## gas-phase reaction MoCl4(NCMe)2 → MoCl4(NCMe) + MeCN, NCMe: acetonitrile
a collision-limit estimate on ωB97M(2)//PBE0-D3(BJ) results
remark: not checked against measurements
log10 of an upper bound on the high-pressure rate constant in s⁻¹ at 200 °C: 11.9
log10 of an upper bound on the high-pressure rate constant in s⁻¹ at 300 °C: 12.9

## germanium, Va_Ge center, at the measured lattice, charge -1, spin 1/2, about Cs symmetry, nucleus: Ge with 4 Ge at 2.45 to 2.47 Å, 4.21 Å from the atom with the most spin
PBEsol on HSE06 geometries results
remark: probably depends on the cell's size; sensitive to the k-mesh; rough, as it's sensitive to the k-mesh; the isotropic part lacks core polarization
isotropic ⁷³Ge hyperfine constant: -5.90 MHz
⁷³Ge axial hyperfine parameter b (defined by A∥ = a + 2b): -1.52 MHz

## a-Si3N4 with 4.3 NH2/nm² and 4.3 NH/nm², reaction Mo(NMe2)4 → MoC8H24N4* (in which the surface's N-Si bond parts; Mo(NMe2)4 = tetrakis(dimethylamido)molybdenum), simulation cell cross-section 1.16 nm²
ωB97M-V//r2SCAN+rVV10 results
remark: not checked against measurements; a structure isn't fully relaxed; its edge-sharing tetrahedra may be unusually reactive; one patch of a glass that a learned potential made; other bonds change too; the slab has a lower form
E(adsorbed products) − E(separated reactants): -1.42 eV

## ditantalum carbide (space group P-3m1), Mo solute, chemical potentials bounded by the elemental phases or spontaneous vacancy formation, competing compounds not considered
RPBE on r2SCAN geometries results
remark: the same calculation in r2SCAN missed its lab check
equilibrium activation energy Q for diffusion via Ta vacancies in the Ta-rich limit, measured from its lowest-energy site: 8.20 eV
equilibrium activation energy Q for diffusion via Ta vacancies in the C-rich limit, measured from its lowest-energy site: 7.21 eV

## single Sc atom on a pristine 2D GaS sheet, one monolayer thick and freestanding, at its most stable site
r2SCAN+rVV10 results
remark: a lower state that displaces an atom of the sheet isn't counted
perpendicular distance from the mid-plane of the sheet: 3.30 angstrom
QTAIM charge of Sc: 1.60 e
Hirshfeld moment on Sc: 0.23 Bohr magnetons
spin moment of the whole cell (N↑ − N↓): 1 Bohr magnetons
shortest Sc–S distance d_min: 2.44 angstrom
shortest Sc–Ga distance d_min: 2.54 angstrom

## CoCl2(10-14) facet, reaction CoI* + Cl* + HI(g) → CoI2* + HCl(g) at a top Co atom (originally bonded to 5 Cl), 1.49 nm^2 surface supercell
HSE06-D3(BJ)//r2SCAN+rVV10 results
remark: not checked against measurements
reaction energy for uptake of the ligand: -0.23 eV

## vacancy-compensated Y-doped HfO2 (monoclinic, P21/c) with 12.5% Y on cation sites and 3.12% vacancies on O sites, fully relaxed, single Hf28Y4O62 SQS
r2SCAN+rVV10 results
effective coordination number of Y: 6.6
average bond length of Y: 2.272 angstrom
effective coordination number of Hf: 6.5
average bond length of Hf: 2.120 angstrom
effective coordination number of O: 3.4
average bond length of O: 2.133 angstrom

## IrMg3 (space group P6_3/mmc), relaxed using the r2SCAN functional
r2SCAN + SOC + Boltzmann transport with a constant mean free path results
remark: the same calculation in r2SCAN missed its lab check
ordinary RH at 295 K (H ∥ a, low-field limit, negative if electron-like): 1.18 ×10⁻¹⁰ m³/C
ordinary weak-field Hall coefficient at 295 K with the field along the c axis (negative for electron-like carriers): 1.19 ×10⁻¹⁰ m³/C
ordinary Hall coefficient R0 in the weak-field limit at 295 K, averaged over directions (negative for electron-like carriers): 1.18 ×10⁻¹⁰ m³/C

## IrAl3 (space group P6_3/mmc), C_i center
PBEsol + defect scattering theory results
remark: not checked against measurements; the lattice has imaginary phonons in one or more functionals; may depend on the cell's size; spin-orbit coupling would change it
direction-averaged residual resistivity per atomic percent in the dilute limit: 35.1 μΩ cm per at.%

## Ti(OiPr)4 adsorbed on bare TiN(100), 0.56 intact molecules per nm²
vdW-DF2 results
remark: the same calculation in r2SCAN+rVV10 missed its lab check
adsorption energy (negative if bound): -3.25 eV

## chlorine-terminated Ge(001)-2×1 surface, reaction GeH4(g) + Cl* → H* + GeH3Cl(g) (exchange with a surface group; the two bonds swap partners) at a surface Sn atom next to Ge, periodic surface cell, 2.56 nm²
r2SCAN+rVV10 results
remark: not checked against measurements
activation energy from the adsorbed state: 1.31 eV
apparent barrier referenced to separated reactants: 1.14 eV
Ea,rev (from adsorbed products): 1.13 eV
overall energy barrier including desorption (largest rise from any state to a later one): 1.31 eV

## one Pd atom on free-standing pristine monolayer 1H-WSe2, at 2% biaxial tension
HSE06+rVV10 on r2SCAN+rVV10 geometries results
remark: the same calculation in r2SCAN+rVV10 missed its lab check
binding strength at the deepest site, measured from the isolated atom (positive if bound): 2.02 eV
ETS − E_free atom for penetration through the sheet: 1.09 eV

## Cl-covered monoclinic HfO2(-111), 9.2 Cl atoms/nm², reaction Hf* + 4 Cl* + 4 HNMe2(g) → Hf vacancy + Hf(NMe2)4(g) + 4 HCl(g) at a top Hf atom (originally bonded to 4 O and 3 Cl), 1.31 nm^2 surface supercell
ωB97M-V//r2SCAN+rVV10 results
remark: r2SCAN+rVV10 missed its lab check on which materials etch; includes the strain of a crowded layer; may include a rearrangement of the surface
overall ΔE per removed atom: 5.73 eV

## cyclo[CCHCHCHCHCH] adsorbed on Mo(111)
optB88-vdW//rev-vdW-DF2 results
remark: the same calculation in rev-vdW-DF2 missed its lab check
formation energy with CH4(g) and H2(g) as reference states: 5.19 eV

## SiMe3(NMe2) adsorbed on Si0.5Ge0.5(100), with OH on each dimer's Si and H on its Ge, on alternate sides of the row, 0.82 intact molecules per nm²
rev-vdW-DF2//r2SCAN+rVV10 results
remark: not checked against measurements; one random arrangement of the alloy
adsorption energy (negative if bound): -0.83 eV

## zinc-blende AlAs (space group F-43m), Cl on As's site
G₀W₀@r2SCAN + r2SCAN relaxation energies results
remark: not converged with the cell's size; not checked against measurements
(2+/0) defect level above the top of the valence band: 1.61 eV

## one O atom on free-standing monolayer 1H-MoS2 with O in place of one S of the upper face, where it lands from below
HSE06-D3(BJ) on r2SCAN+rVV10 geometries results
calculated electronic bandgap at the Gamma point (periodic sheet, 81 atoms): 2.13 eV

## Si(100)-(2×1), with one F on each dimer atom, etch step (*Si)2(*SiF)SiF + HCl(g) → (*Si)2SiClF + *SiHF (HCl breaking the Si-Si dimer bond), 1.18 nm² cell
transition-state theory on HSE06-D3(BJ)//r2SCAN+rVV10 with a ωB97M-V cluster correction results
remark: r2SCAN+rVV10 missed its lab check on barriers
log10 of the forward rate per vacant site (s⁻¹) from the gas at a reactant partial pressure of 1 Torr and 25 °C: -21.5
log10 of the forward rate per vacant site (s⁻¹) from the gas at a reactant partial pressure of 1 Torr and 250 °C: -11.1
log10 of the forward rate per vacant site (s⁻¹) from the gas at a reactant partial pressure of 1 Torr and 600 °C: -5.4
log base 10 of the per-second reaction rate constant of the adsorbed species at 25 °C: -15.0
log base 10 of the per-second reaction rate constant of the adsorbed species at 250 °C: -3.6

## the gas-phase reaction ZrCl3(OtBu) → ZrCl3(OH) + Me2C=CH2
CCSD(T)//PBE0-D3(BJ) results
remark: not checked against measurements
enthalpy of reaction at 298 K: 87.9 kJ mol⁻¹

## non-crystalline SiO2 carrying 4.1 OH per nm² of surface, I atom (bonded to Ti; one of 2 alike) of intact adsorbed TiI4, adsorption density 0.69 nm⁻²
r2SCAN+rVV10 results
remark: one small patch, and a learned potential made the glass; the surface is metastable, as it has a lower form
bond length d(I-Ti): 2.72 angstrom
vertical position with respect to the top non-H surface atom prior to adsorption: -0.9 angstrom

## InPt4La (space group F-43m), relaxed using the r2SCAN functional
r2SCAN + SOC + Boltzmann transport with a constant mean free path results
remark: not checked against measurements
three-axis average of the transverse orbital MR at a field-mean free path product of 100 T nm: 1.7 %
three-axis average of the transverse orbital MR at a field-mean free path product of 1000 T nm: 51 %
orbital Δρ/ρ (B ∥ I, three-axis average, Bℓ = 100 T nm): 0.90 %
orbital Δρ/ρ (B ∥ I, three-axis average, Bℓ = 1000 T nm): 29 %

## vacancy-compensated Dy-doped HfO2 (monoclinic, P21/c) with 6.25% Dy on cation sites and 1.56% vacancies on O sites, fully relaxed, single Hf30Dy2O63 SQS
DFT (LDA) results
remark: not checked against measurements; 4f levels left out
calculated band gap Eg (counting any defect levels): 3.73 eV

## gaseous TiCl(OH), name: chloro(hydroxo)titanium
ωB97M-V//ωB97X-D3(BJ) results
remark: the singlet is spin-contaminated, so the true gap is probably about twice this
S–T gap E_singlet − E_triplet (without ZPVE): 0.33 eV

## wurtzite GaN doped with 25% Sc on the cation sites, (0001) film, +2% biaxial strain, one Ga36Sc12N48 SQS
r2SCAN+rVV10 results
mean Z* of Ga normal to the c axis: 2.72 e
mean BEC of Ga along c: 2.81 e
mean Z* of Sc normal to the c axis: 2.99 e
mean BEC of Sc along c: 3.40 e
mean Z* of N normal to the c axis: -2.79 e
mean BEC of N along c: -2.96 e